{"formula": "Si", "sg": "Fd-3m", "case": "Ni on Si's site at the 30° Shockley partial, Burgers vector 1/6⟨112⟩, line along ⟨110⟩, glide plane (111), core structure: glide set, with its core atoms paired along the line, one defect per 15.4 Å of line", "xc": "r²SCAN", "remark": "not checked against measurements", "ε(0/-1) − E_VBM,bulk at the core [eV]": 0.40, "(+1/0) transition level above the bulk valence band maximum for the defect in bulk material [eV]": 0.09, "(0/-1) transition level above the bulk valence band maximum for the defect in bulk material [eV]": 0.42}
{"formula": "carbon", "sg": "Fd3̄m", "case": "carbon vacancy at the full 60° dislocation, Burgers vector 1/2⟨110⟩, line along ⟨110⟩, glide plane (111), core structure: glide set, with a 5/7 ring and its core atoms paired along the line, one defect per 10.1 Å of line", "xc": "HSE06 on r2SCAN geometries", "remark": "not checked against measurements", "(-1/-2) transition level above the bulk valence band maximum for the defect in bulk material [eV]": 4.81}
{"formula": "gallium arsenide", "sg": "F4̄3m", "case": "Mn substituting for Ga at the Ga core of a 90° Shockley partial, Burgers vector 1/6⟨112⟩, line along ⟨110⟩, glide plane (111), core structure: glide set, with the double-period reconstruction, one defect per 16.0 Å of line", "xc": "r²SCAN", "remark": "not checked against measurements; includes the potential of a charged line, which depends on the cell", "ε(+1/-1) − E_VBM,bulk at the core [eV]": 0.49}
{"formula": "gallium nitride", "sg": "P6₃mc", "case": "H interstitial at the c-screw threading dislocation, b = [0001], u = [0001], lowest-energy core of those found, linear defect density 1/(10.4 Å)", "xc": "r²SCAN", "remark": "not checked against measurements", "ε(+1/-1) − E_VBM,bulk at the core [eV]": 1.56, "(+1/-1) transition level above the bulk valence band maximum for the defect in bulk material [eV]": 2.22}
{"formula": "SiC", "sg": "P63mc", "case": "B on C's site at the C core of the basal 90° Shockley partial, 4H polytype, Burgers vector 1/3⟨1-100⟩, line along ⟨11-20⟩, glide plane (0001), core structure: glide set, with the double-period reconstruction, one defect per 12.3 Å of line", "xc": "r²SCAN", "remark": "not checked against measurements", "ε(+1/0) − E_VBM,bulk at the core [eV]": 0.62, "ε(0/-1) − E_VBM,bulk at the core [eV]": 1.02, "(0/-1) transition level above the bulk valence band maximum for the defect in bulk material [eV]": 0.35}
{"formula": "aluminum nitride", "sg": "P6₃mc", "case": "Si substituting for Al at a c-type threading screw dislocation (TSD), b = [0001], u = [0001], lowest-energy core of those found, linear defect density 1/(10.0 Å)", "xc": "r²SCAN", "remark": "not checked against measurements", "ε(+1/-1) − E_VBM,bulk at the core [eV]": 2.73}
{"formula": "germanium", "sg": "Fd3̄m", "case": "V_Ge at an undissociated perfect screw dislocation, Burgers vector 1/2⟨110⟩, line along ⟨110⟩, core structure: glide set, reconstructed with a double period, one defect per 16.1 Å of line", "xc": "r²SCAN", "remark": "not checked against measurements", "(0/-1) transition level above the bulk valence band maximum for the defect in bulk material [eV]": 0.12, "(-1/-2) transition level above the bulk valence band maximum for the defect in bulk material [eV]": 0.20}